First-principles data

Formula & Space group & Case & Theory & Remark & Surface energy [J/m²] \\
\hline
Ta$_{3}$W$_{4}$(0 0 1) surface & I4/mmm, no. 139 & thickness t = 11.3 Å & DFT-r2SCAN & - & 3.48 \\
orthorhombic beryllium silicon nitride(1 0 0) surface & Pna2$_{1}$, no. 33 & thickness t = 10.0 Å & WC & doubtful: it includes the strain energy of another functional's geometry & 2.79 \\
LuNaSe$_{2}$(11-20) surface & R-3m, no. 166 & thickness t = 4.0 Å & DFT-HSE06 & - & 0.55 \\
CrPt$_{5}$(1 0 1) surface & P4/mmm, no. 123 & thickness t = 10.6 Å & DFT-HSE06 & doubtful: it includes the strain energy of another functional's geometry & 1.83 \\
AlNZr$_{3}$(1 1 0) surface & Cmcm, no. 63 & thickness t = 12.8 Å & WC & doubtful: it includes the strain energy of another functional's geometry & 2.32 \\
PtSnY(10-10) surface & P-62m, no. 189 & thickness t = 12.9 Å & DFT-r2SCAN & - & 1.37 \\
Ni$_{4}$P$_{2}$Yb(0 0 1) surface & P4$_{2}$/mnm, no. 136 & thickness t = 3.5 Å & MACE-MPA-0 (machine-learned potential) & - & 1.59 \\
CoHf$_{5}$Ru$_{4}$(1 1 0) surface & P4/mmm, no. 123 & thickness t = 4.5 Å & DFT-HSE06 & doubtful: it includes the strain energy of another functional's geometry & 2.31 \\